Computed values

Task: estimate the PBEsol result for the band of the bend of OH bonded to Ru (one mode per cell) at the reacting site after the step O-Ru(C5H5)* + H2O + H2O → O-Ru(OH)* + CpH + H2O (earlier: RuCp2 binds at O-H and loses Cp as CpH) on α-cristobalite SiO2(101) with 4.9 single silanols per nm² (1.6 nm² cell) (remark: not checked against measurements; the product may have lower forms).
Answer: infrared intensity per cell for polarization perpendicular to the surface 5.9 km/mol

Task: estimate the r2SCAN+rVV10 result for the band of the bend of OH bonded to Ga (the higher in wavenumber of 2 such; one mode per cell) at the reacting site before the step O-H* + AlMe3 → O-AlMe2* + CH4 on amorphous InGaZnO4 with 6.9 OH per nm² (1.2 nm² cell) (remark: not checked against measurements; one small patch, and a learned potential made the glass).
Answer: infrared intensity per cell for polarization perpendicular to the surface 19 km/mol

Task: estimate the PBEsol result for the band of the symmetric Si-H stretch of SiH3 bonded to Si (one mode per cell) at the reacting site after the step SiH3Cl(g) → SiH3* + Cl* (at the two atoms of one dimer (bare Si and bare Si)) on Si(001)-2×1 with all other surface sites capped by H (2.4 nm² per periodic cell) (remark: not checked against measurements; the product may have lower forms; rough, from few k-points).
Answer: IR band intensity per simulation cell (sum over both field directions parallel to the surface) 55 km/mol

Task: estimate the r2SCAN+rVV10 result for the band of the rock of CH3 bonded to Al (mixed with the rock of CH3 bonded to Al and Mo; the higher in wavenumber of 2 such; one mode per cell) at the reacting site after the step AlHMe2 → AlMe2* + H* on Mo(110) with no preadsorbed species (1.1 nm² per periodic cell) (remark: not checked against measurements; the product may have lower forms).
Answer: infrared intensity per cell for polarization perpendicular to the surface 13 km/mol

Q: What does PBEsol give for the band of the skeletal bend at N bonded to two C and Hf (mixed with the skeletal bend at Hf bonded to three N and Si; 3 modes per cell) at the reacting site after the step Si-H* + Hf(NEtMe)4 → Si-Hf(NEtMe)3* + HNEtMe on (2×1)-reconstructed Si₀.₅Ge₀.₅(100) surface with each dimer atom capped by a single H (1.2 nm² per periodic cell) (remark: not checked against measurements; one random arrangement of the alloy; the product may have lower forms; rough, from few k-points)?
A: The IR band intensity per simulation cell (sum over both field directions parallel to the surface) is 18 km/mol.

Q: What does rev-vdW-DF2 give for the band of the wag of CH2 bonded to C and Ir (one mode per cell) at the reacting site after the step Ru(EtCp)2 → C14H17Ru* + H* (Ru(EtCp)2 dissociates at a C-H bond of an ethyl's CH3) on iridium(111) carrying a quarter monolayer of oxygen in fcc hollows, (2×2) (1.0 nm² per periodic cell) (remark: not checked against measurements; the product may have lower forms)?
A: The infrared intensity per cell for polarization perpendicular to the surface is 0.0 km/mol.

Q: What does PBEsol give for the band of the Hf-N stretch of N bonded to two C and Hf (mixed with the torsion of CH3 bonded to N; one mode per cell) at the reacting site after the step SiMe2(NMe2)2 → SiMe2(NMe2)* + NMe2* on bare m-HfO₂(-111) (1.3 nm² per periodic cell) (remark: not checked against measurements; the product may have lower forms; less sure, as it couples to atoms that were held)?
A: The infrared intensity per cell for polarization perpendicular to the surface is 3.0 km/mol.

Task: estimate the r2SCAN+rVV10 result for the band of the symmetric Ru-O stretch of O bonded to two Ru (one mode per cell) at the reacting site after the step RuO4 → RuO3* + O* on Ru(0001) with no preadsorbed species (1.0 nm² per periodic cell) (remark: not checked against measurements; the product may have lower forms).
Answer: infrared intensity per cell for polarization perpendicular to the surface 5.9 km/mol

Task: estimate the r2SCAN+rVV10 result for the band of the rock of NH2 bonded to Si (3 modes per cell) at the reacting site before the step N-H* + Mo(NtBu)2(NMe2)2 → N-Mo(NtBu)2(NMe2)* + HNMe2 on β-Si₃N₄(0001) with 6.0 NH₂/nm² and 6.0 NH/nm² (1.5 nm² per periodic cell) (remark: not checked against measurements).
Answer: infrared intensity per cell for polarization perpendicular to the surface 4.3 km/mol

Task: estimate the rev-vdW-DF2 result for the band of the symmetric C-H stretch of CH3 bonded to Mg and Si (one mode per cell) at the reacting site after the step SiMe3(NMe2) → SiMe3* + NMe2* on clean MgO(100) (1.4 nm² per periodic cell) (remark: not checked against measurements; the product may have lower forms).
Answer: infrared intensity per cell for polarization perpendicular to the surface 0.5 km/mol

Q: What does PBEsol give for the band of the O-H stretch of hydrogen-bonded OH bonded to two Al (one mode per cell) at the reacting site before the step O-H* + Si(nPr)Cl3 → O-Si(nPr)Cl2* + HCl on hydroxyl-covered (0001) face of alpha-Al₂O₃ with 15.3 bridged OH groups/nm² (1.4 nm² per periodic cell) (remark: not checked against measurements)?
A: The infrared intensity per cell for polarization perpendicular to the surface is 0.2 km/mol.

Q: What does PBEsol give for the band of the symmetric C-H stretch of CH3 bonded to N (2 modes per cell) at the reacting site after the step SiMe3(NMe2) → SiMe3* + NMe2* on clean GaN(10-10) (1.0 nm² per periodic cell) (remark: not checked against measurements; the product may have lower forms)?
A: The infrared intensity per cell for polarization perpendicular to the surface is 20 km/mol.

Task: estimate the PBEsol result for the band of the O-H stretch of weakly hydrogen-bonded OH bonded to Ga (one mode per cell) at the reacting site after the step O-H* + MoO2Cl2 → O-MoO2Cl* + HCl on (OH + H)/GaAs(110) at full coverage (one OH atop each surface Ga, one H atop each surface As) (1.4 nm² per periodic cell) (remark: not checked against measurements; the product may have lower forms; rough, from few k-points).
Answer: IR band intensity per simulation cell (sum over both field directions parallel to the surface) 280 km/mol

Task: estimate the rev-vdW-DF2 result for the band of the rock of CH3 bonded to Al (mixed with the Al-C stretch of CH3 bonded to Al; 2 modes per cell) at the reacting site before the step Cl* + AlMe2* → AlMe2Cl (earlier: AlMe2Cl monomer dissociates at its bond to Cl) on Rh(111) with no preadsorbed species (1.0 nm² per periodic cell) (remark: not checked against measurements).
Answer: infrared intensity per cell for polarization perpendicular to the surface 9.7 km/mol

Q: What does PBEsol give for the band of the symmetric W-N stretch of N bonded to two C and two W (mixed with the torsion of CH3 bonded to N; one mode per cell) at the reacting site after the step SiMe3(NMe2) → SiMe3* + NMe2* on W(110), with half a layer of O in threefold hollows (2×1) (1.1 nm² cell) (remark: not checked against measurements; the product may have lower forms)?
A: The infrared intensity per cell for polarization perpendicular to the surface is 0.3 km/mol.

Q: What does PBEsol give for the band of the C-H stretch of CH3 bonded to Si (mixed with the antisymmetric C-H stretch of CH3 bonded to N; one mode per cell) at the reacting site after the step SiMe3(NMe2) → SiMe3* + NMe2* on bare beta-Ga₂O₃ (010) (1.4 nm² per periodic cell) (remark: not checked against measurements; the product may have lower forms; rough, from few k-points)?
A: The IR band intensity per simulation cell (sum over both field directions parallel to the surface) is 22 km/mol.

Task: estimate the PBEsol result for the band of the O-H stretch of hydrogen-bonded OH bonded to three In (one mode per cell) at the reacting site after the step O-H* + HfCl4 → O-HfCl3* + HCl on hydroxylated bixbyite In₂O₃(111) surface with 3.4 bridging OH/nm² (1.8 nm² per periodic cell) (remark: not checked against measurements; the product may have lower forms).
Answer: infrared intensity per cell for polarization perpendicular to the surface 220 km/mol

Task: estimate the r2SCAN+rVV10 result for the band of the Hf-Cl stretch of Cl bonded to Hf (one mode per cell) at the reacting site after the step HfCl4 → HfCl3* + Cl* on clean InP(110) (1.5 nm² per periodic cell) (remark: not checked against measurements; noisy force constants; the product may have lower forms).
Answer: infrared intensity per cell for polarization perpendicular to the surface 27 km/mol

Q: What does PBEsol give for the band of the bend of OH bonded to Ge (the lower in wavenumber of 2 such; one mode per cell) at the reacting site after the step O-H* + SiMe3(NMe2) → O-SiMe3* + HNMe2 on Ge(100)-2×1 saturated with one OH and one H per dimer (OH groups aligned on one side of the row) (1.3 nm² per periodic cell) (remark: not checked against measurements; the product may have lower forms)?
A: The infrared intensity per cell for polarization perpendicular to the surface is 43 km/mol.

Q: What does rev-vdW-DF2 give for the band of the Al-O stretch of O bonded to Al and Mo (mixed with the antisymmetric Al-O stretch of O bonded to three Al; one mode per cell) at the reacting site after the step MoO2Cl2 → MoOCl2* + O* on Al(111) with no preadsorbed species (1.1 nm² per periodic cell) (remark: not checked against measurements; the product may have lower forms)?
A: The infrared intensity per cell for polarization perpendicular to the surface is 0.0 km/mol.